Simulation summary

[PBE] La4InSnPb4 in No. 83: D(E) averaged from about 0.2 eV below to about 0.2 eV above EF = 0.556 states/eV per atom
[PBE] Ni3Cu3Sn2 in No. 6, -1.5% (001) biaxial strain: average volume per atom = 13.5 Å³ per atom
[PBE+U] Cr2SO4F2 in No. 15: lattice parameter a = 13.29 angstrom, lattice constant b = 4.548 angstrom, c lattice constant = 8.586 angstrom, cell angle beta (conventional cell) = 116.4 degrees
[HSE06] GaBCO, 2D sheet, lattice parameters set to AlBCO values: computed smallest direct gap = 2.746 eV
[PBE] CaSi (calcium monosilicide) in No. 225: D(E) averaged from about 0.2 eV below to about 0.2 eV above EF = 1.954 states/eV per atom, mean Fermi speed = 3.009 10⁵ m/s, energy relative to the Cmcm phase = 757.0 meV atom⁻¹
[r2SCAN+rVV10] InGa2N2Sb in No. 156: computed band-gap energy = 0.00 eV
[PBE] GeTiO3 in Pm-3m: lattice parameter a = 3.878 angstrom, crystallographic density Dx = 4.799 g/cm^3, ⟨dNN⟩ = 2.099 angstrom
[WC] LiSbSe2 in No. 166: elastic stiffness coefficient c11 = 94.78 GPa, elastic stiffness coefficient c12 = 26.81 GPa, elastic stiffness coefficient c33 = 64.22 GPa